r2SCAN gives RbTlO2 (R3m, No. 160) (fixed KTlO2 cell) a mean distance to the closest neighbouring atom of 2.410 Å and an average Rb-site bond length (6 nearest neighbors) of 2.780 Å.